Computed values

Q: What does r2SCAN meta-GGA give for Ca6ZnGa3 in P21/m, monoclinic?
A: The plasma frequency is 1.52 eV, the rms Fermi velocity is 2.74 ×10⁵ m/s, the resistivity times mean free path is 61.2 ×10⁻¹⁶ Ω m², the lowest plasma frequency is 1.10 eV, the highest plasma frequency is 1.89 eV and the resistivity times mean free path along best axis is 40.2 ×10⁻¹⁶ Ω m².

Q: What does r2SCAN meta-GGA give for Zr4FeRu3 in P4/mmm, tetragonal?
A: The plasma frequency is 3.67 eV, the rms Fermi velocity is 4.91 ×10⁵ m/s, the resistivity times mean free path is 20.0 ×10⁻¹⁶ Ω m², the lowest plasma frequency is 2.73 eV, the highest plasma frequency is 4.05 eV and the resistivity times mean free path along best axis is 16.4 ×10⁻¹⁶ Ω m².

Task: estimate the r2SCAN meta-GGA result for Mg2Ir2Sn in Immm, orthorhombic.
Answer: plasma frequency 5.02 eV, rms Fermi velocity 6.41 ×10⁵ m/s, resistivity times mean free path 13.9 ×10⁻¹⁶ Ω m², lowest plasma frequency 4.10 eV, highest plasma frequency 6.06 eV and resistivity times mean free path along best axis 10.3 ×10⁻¹⁶ Ω m²

Task: estimate the r2SCAN meta-GGA result for Ti5C4O in C2/m, monoclinic.
Answer: plasma frequency 4.52 eV, rms Fermi velocity 5.08 ×10⁵ m/s, resistivity times mean free path 12.9 ×10⁻¹⁶ Ω m², lowest plasma frequency 4.23 eV, highest plasma frequency 4.74 eV and resistivity times mean free path along best axis 11.6 ×10⁻¹⁶ Ω m²

Q: What does r2SCAN meta-GGA give for Ti2S in Pnnm, orthorhombic?
A: The plasma frequency is 2.20 eV, the rms Fermi velocity is 2.12 ×10⁵ m/s, the resistivity times mean free path is 23.0 ×10⁻¹⁶ Ω m², the lowest plasma frequency is 1.86 eV, the highest plasma frequency is 2.66 eV and the resistivity times mean free path along best axis is 15.4 ×10⁻¹⁶ Ω m².

Q: What does r2SCAN meta-GGA give for YNi4In8 in I4/mmm, tetragonal?
A: The plasma frequency is 4.02 eV, the rms Fermi velocity is 5.42 ×10⁵ m/s, the resistivity times mean free path is 18.4 ×10⁻¹⁶ Ω m², the lowest plasma frequency is 3.97 eV, the highest plasma frequency is 4.05 eV and the resistivity times mean free path along best axis is 16.7 ×10⁻¹⁶ Ω m².

Q: What does r2SCAN meta-GGA give for NdIr2 in Fd-3m?
A: The plasma frequency is 2.41 eV, the rms Fermi velocity is 3.33 ×10⁵ m/s and the resistivity times mean free path is 30.7 ×10⁻¹⁶ Ω m².

Task: estimate the r2SCAN meta-GGA result for NbNi6Al in P4/mmm, tetragonal.
Answer: plasma frequency 2.24 eV, rms Fermi velocity 3.81 ×10⁵ m/s, resistivity times mean free path 41.4 ×10⁻¹⁶ Ω m², lowest plasma frequency 2.00 eV, highest plasma frequency 2.36 eV and resistivity times mean free path along best axis 38.0 ×10⁻¹⁶ Ω m²

Task: estimate the r2SCAN meta-GGA result for Pd3Cu5 in Cmmm, orthorhombic.
Answer: plasma frequency 6.34 eV, rms Fermi velocity 7.72 ×10⁵ m/s, resistivity times mean free path 10.1 ×10⁻¹⁶ Ω m², lowest plasma frequency 6.22 eV, highest plasma frequency 6.43 eV and resistivity times mean free path along best axis 9.99 ×10⁻¹⁶ Ω m²

Q: What does r2SCAN meta-GGA give for Nb2Mn3Pt in R-3m?
A: The plasma frequency is 1.81 eV, the rms Fermi velocity is 1.42 ×10⁵ m/s, the resistivity times mean free path is 23.4 ×10⁻¹⁶ Ω m², the lowest plasma frequency is 1.78 eV, the highest plasma frequency is 1.82 eV and the resistivity times mean free path along best axis is 23.2 ×10⁻¹⁶ Ω m².

Q: What does r2SCAN meta-GGA give for Ti2Pt3Cu2 in C2/m, monoclinic?
A: The plasma frequency is 3.74 eV, the rms Fermi velocity is 3.92 ×10⁵ m/s, the resistivity times mean free path is 15.3 ×10⁻¹⁶ Ω m², the lowest plasma frequency is 3.34 eV, the highest plasma frequency is 4.06 eV and the resistivity times mean free path along best axis is 13.2 ×10⁻¹⁶ Ω m².

Task: estimate the r2SCAN meta-GGA result for LaPt2P2 in I4/mmm.
Answer: plasma frequency 3.02 eV, rms Fermi velocity 6.22 ×10⁵ m/s, resistivity times mean free path 35.0 ×10⁻¹⁶ Ω m², lowest plasma frequency 2.20 eV, highest plasma frequency 3.36 eV and resistivity times mean free path along best axis 29.2 ×10⁻¹⁶ Ω m²